{"compound": "As2Te5", "space_group": "C2/m", "system": "neutral tellurium monovacancy (V_Te) (2-fold site), calculated in a cell of 35 atoms", "method": "r²SCAN+D3(BJ)", "electronic DOS in a window of about ±0.4 eV centered on the Fermi energy [states/eV per atom]": 0.246}
{"compound": "Ti8Pb3SiN4", "space_group": "R-3m", "method": "HISS", "volume [Å³ per atom]": 14.3}
{"compound": "RuRhFe2P4", "space_group": "Pm", "method": "PBEsol+DMFT", "largest lasting magnetic moment of any d shell in the paramagnetic regime [μB]": 0.174, "largest instantaneous d-electron local moment [μB]": 1.609, "quasi-particle mass in units of the bare band mass": 1.284}
{"compound": "hexagonal Gd2O3", "space_group": "P-3m1", "system": "(0001)-oriented surface, d_slab = 17.5 Å", "method": "PBEsol", "magnetic moment [μ_B/atom]": 2.80}